Computed values

Ge2SiN4 (Cc), neutral Ge-on-Si antisite, 28-atom cell
functional: HSE06@PBE
calculated maximum gap around the Fermi energy: 4.064 eV
calculated energy separation between the highest filled and lowest empty states: 4.064 eV

rhombohedral Ge<sub>2</sub>TiZr (R-3m), (11-20)-oriented surface, 7.6 Å film
functional: LDA
calculated E<sub>g</sub>: 0.00 eV

trigonal Se<sub>6</sub>Sn<sub>2</sub>Ti (P-3m1)
functional: r2SCAN+D3(BJ)
cell parameter a: 3.747 angstrom
c-axis length: 18.50 angstrom

trigonal GaIn<sub>3</sub>S<sub>2</sub>Se<sub>2</sub> (P3m1), Zn<sub>In</sub> (site 1 of 3), under -3% of biaxial strain in the (0001) plane, 1 in 12
functional: PBE+D4
remark: doubtful
net spin magnetization integrated over the cell: 0.201 μB
largest local spin magnetic moment μ<sub>spin</sub>: 0.019 μB

monoclinic Be<sub>4</sub>HfSi<sub>4</sub>Ti<sub>3</sub> (P2/m), Nb<sub>Ti</sub> (site 3 of 3), 1 in 6
functional: PBEsol
substitution energy: 0.26 eV

orthorhombic CoNiSi<sub>2</sub> (Pmc2<sub>1</sub>), (0 1 0)-oriented surface, 5.8 Å film
functional: LDA
E<sub>vac</sub> − E<sub>F</sub>: 4.33 eV

rhombohedral Au<sub>5</sub>CuSn<sub>6</sub> (R-3)
functional: PBE
ΔE<sub>f</sub>: -0.16 eV/atom

rhombohedral GaInN<sub>4</sub>Y<sub>2</sub> (R-3m), (11-20)-oriented surface, 6.7 Å film
functional: r2SCAN
CBM depth below vacuum: 2.66 eV

SnGe2O6 (C2), Ag substituting for Sn, 1 in 4
functional: PET-OMat-S (machine-learned potential)
substitution energy: 7.05 eV

tetragonal barium lead oxide (I4/mcm)
functional: PBEsol
ΔE<sub>f</sub>: -1.82 eV/atom

monoclinic bismuth(III) bromide (C2/m), nanosheet, 1 layer
functional: PBE+D3(BJ)
VBM depth below vacuum: 7.17 eV

L12 FePd<sub>3</sub> (Pm-3m), Mn<sub>Fe</sub>, 12.5% Mn
functional: r2SCAN
average DOS within approximately ±0.4 eV of the Fermi level: 0.712 states/eV per atom
spin polarization near the Fermi level: -39.37 %
net spin magnetization integrated over the cell: 35.37 μB
largest local spin magnetic moment μ<sub>spin</sub>: 4.106 μB

Sn (P63/mmc), (0001) surface, 7.7 Å film, hydrogen-capped
functional: PBE
CBM depth below vacuum: 4.58 eV

Ge2BiSbTe5 (Cm)
functional: PBE
calculated energy separation between the highest filled and lowest empty states: 0.073 eV

O<sub>2</sub>S<sub>2</sub>Se<sub>2</sub>Sn<sub>3</sub>, nanosheet
functional: HSE03
remark: doubtful: it includes the strain energy of another functional's geometry
alloy formation energy referenced to the corresponding Sn<sub>3</sub>Se<sub>4</sub>S<sub>2</sub> and Sn<sub>3</sub>S<sub>2</sub>O<sub>4</sub> sheets: 27.10 meV per atom

tetragonal Hg<sub>5</sub>Se<sub>4</sub>Te (I-4m2), (1 0 0)-oriented surface, 8.8 Å film
functional: PBEsol+D3
specific surface energy: 0.36 J m⁻²

orthorhombic CNTa<sub>2</sub> (Imm2)
functional: PBEsol
ΔE<sub>f</sub>: -0.83 eV/atom

Mo2Ta2S7Se (P3m1), P substituting for S (site 7 of 7), 1 in 21
functional: r2SCAN
average DOS within approximately ±0.4 eV of the Fermi level: 0.329 states/eV per atom

orthorhombic Al<sub>2</sub>CoNi (Pmm2), (1 1 0)-oriented surface, 8.7 Å film
functional: PBE
E<sub>vac</sub> − E<sub>F</sub>: 4.54 eV

hexagonal KSn₂AsBr₂ (P-6m2, no. 187), (11-20) surface plane, d_slab = 8.3 Å
functional: r2SCAN
calculated smallest valence-to-conduction band gap at the same k-point: 0.889 eV

hexagonal Co<sub>6</sub>Ge<sub>4</sub>Si<sub>2</sub>Ti (P-6m2)
functional: PBE
ΔE<sub>f</sub>: -0.29 eV/atom

triclinic GeMg<sub>4</sub>N<sub>8</sub>Si<sub>2</sub>Sn (P1)
functional: PBEsol
mass per unit volume: 4.049 g/cm3
average nearest-neighbor distance: 1.869 angstrom
cell parameter a: 5.157 angstrom
unit-cell edge length b: 5.474 angstrom
c-axis length: 6.637 angstrom
average bond length from Ge to its 4 closest atoms: 1.860 angstrom

monoclinic MoSeTe<sub>3</sub>W (P2<sub>1</sub>/m), nanosheet, 1 layer
functional: r2SCAN+rVV10
remark: doubtful
VBM depth below vacuum: 4.91 eV

Cu3Au5 (I4/mmm), neutral N interstitial, 32-atom cell
functional: PBEsol
average DOS within approximately ±0.4 eV of the Fermi level: 0.312 states/eV per atom